Calculated properties

Crystal, Space group, Functional, Remark, Result
monoclinic SnIrTe₄, #12, r2SCAN+rVV10, -, elastic stiffness C11 78.9 GPa; elastic stiffness C12 21.7 GPa; elastic stiffness C13 41.8 GPa; elastic stiffness C22 120 GPa; elastic stiffness C23 46.6 GPa; elastic stiffness C33 80.1 GPa
orthorhombic zirconium(IV) oxide (ZrO₂), #61, r2SCAN, -, elastic stiffness C44 105 GPa; elastic stiffness C55 81.7 GPa; elastic stiffness C66 85.0 GPa
Sc2MgIr4In, P4/mmm, r2SCAN, -, elastic stiffness C11 305 GPa; elastic stiffness C12 100 GPa; elastic stiffness C13 136 GPa; elastic stiffness C33 276 GPa; elastic stiffness C44 103 GPa; elastic stiffness C66 66.7 GPa
Y6GeTe2S3, C2/m, r2SCAN, -, elastic stiffness C44 65.1 GPa; elastic stiffness C55 65.9 GPa; elastic stiffness C66 47.0 GPa; elastic stiffness C15 -18.8 GPa; elastic stiffness C25 19.6 GPa; elastic stiffness C35 0.0 GPa
TmNbO4, C2/c, r2SCAN, -, elastic stiffness C44 55.3 GPa; elastic stiffness C55 96.7 GPa; elastic stiffness C66 59.5 GPa; elastic stiffness C15 24.7 GPa; elastic stiffness C25 -5.2 GPa; elastic stiffness C35 -27.4 GPa
tetragonal Ba₂YWO₆, #84, r2SCAN+U, -, elastic stiffness C16 1.4 GPa
monoclinic SrSn₃Se₄, #6, r2SCAN+rVV10, -, elastic stiffness C11 52.7 GPa; elastic stiffness C12 36.9 GPa; elastic stiffness C13 11.4 GPa; elastic stiffness C22 75.5 GPa; elastic stiffness C23 12.3 GPa; elastic stiffness C33 65.8 GPa
triclinic Bi₄V₂O₁₁, #1, r2SCAN, -, elastic stiffness C11 63.2 GPa; elastic stiffness C12 14.6 GPa; elastic stiffness C13 22.4 GPa; elastic stiffness C22 58.5 GPa; elastic stiffness C23 14.1 GPa; elastic stiffness C33 43.4 GPa
HfZnGe, I4/mmm, r2SCAN, -, elastic stiffness C11 203 GPa; elastic stiffness C12 98.2 GPa; elastic stiffness C13 63.5 GPa; elastic stiffness C33 252 GPa; elastic stiffness C44 37.2 GPa; elastic stiffness C66 111 GPa
orthorhombic CaMgAg, #62, r2SCAN, -, elastic stiffness C44 28.0 GPa; elastic stiffness C55 14.9 GPa; elastic stiffness C66 26.7 GPa
monoclinic Ca₂Au₂InAl₃, #8, r2SCAN, -, elastic stiffness C44 70.5 GPa; elastic stiffness C55 47.8 GPa; elastic stiffness C66 39.7 GPa; elastic stiffness C15 -4.3 GPa; elastic stiffness C25 2.4 GPa; elastic stiffness C35 -1.4 GPa
monoclinic AgCuP₂O₆, #15, r2SCAN, elastically unstable, elastic stiffness C44 0.4 GPa; elastic stiffness C55 31.3 GPa; elastic stiffness C66 8.0 GPa; elastic stiffness C15 23.8 GPa; elastic stiffness C25 9.3 GPa; elastic stiffness C35 31.3 GPa
monoclinic AgGa₅Te₈, #5, r2SCAN+rVV10, -, elastic stiffness C44 26.7 GPa; elastic stiffness C55 13.1 GPa; elastic stiffness C66 27.8 GPa; elastic stiffness C15 0.3 GPa; elastic stiffness C25 0.1 GPa; elastic stiffness C35 -0.3 GPa
trigonal Ba₃HfTi₂O₉, #164, r2SCAN, -, elastic stiffness C11 332 GPa; elastic stiffness C12 102 GPa; elastic stiffness C13 97.1 GPa; elastic stiffness C33 333 GPa; elastic stiffness C44 111 GPa; elastic stiffness C14 6.2 GPa
orthorhombic BeSeO₃·H₂O, #19, r2SCAN, -, elastic stiffness C11 32.2 GPa; elastic stiffness C12 5.0 GPa; elastic stiffness C13 27.9 GPa; elastic stiffness C22 83.2 GPa; elastic stiffness C23 9.8 GPa; elastic stiffness C33 70.6 GPa
cubic Ta₃CoAl₂N, #227, r2SCAN, -, elastic stiffness C11 433 GPa; elastic stiffness C12 125 GPa; elastic stiffness C44 158 GPa